## InAl5N6 [Cm], Pb substituting for Al (site 4 of 5), 1 in 10
PET-OMat-S (machine-learned potential) results
energy of substitution: 5.57 eV

## TaVC2 [R-3m, rhombohedral], W incorporated on the Ta sublattice (W_Ta), 1/7 substitution
PBEsol results
energy of substitution: 1.48 eV

## Hf3TiAl2C2 [P3m1, trigonal], Nb incorporated on the Ti sublattice (Nb_Ti), 1/4 substitution
r2SCAN results
energy of substitution: 0.12 eV

## VWN2 [Pmm2, orthorhombic], Nb incorporated on the vanadium sublattice (Nb_V), 1/8 substitution
AM05 results
remark: doubtful: it includes the strain energy of another functional's geometry
energy of substitution: 0.38 eV

## chalcopyrite silver indium selenide [I-42d, tetragonal], Pb incorporated on the In sublattice (Pb_In), 1/8 substitution
PBE results
energy of substitution: 0.92 eV

## W3MoSe7Te [Cm, monoclinic], In incorporated on the W sublattice (In_W) (site 1 of 3), 1/6 substitution
rVV10 results
energy of substitution: 3.38 eV

## half-Heusler yttrium platinum bismuthide, Si incorporated on the Bi sublattice (Si_Bi), 1/8 substitution
PBE results
energy of substitution: 0.41 eV

## Ge2As2Te5 [P-3m1, trigonal], Bi incorporated on the Ge sublattice (Bi_Ge), 1/8 substitution
rev-vdW-DF2 results
energy of substitution: 0.31 eV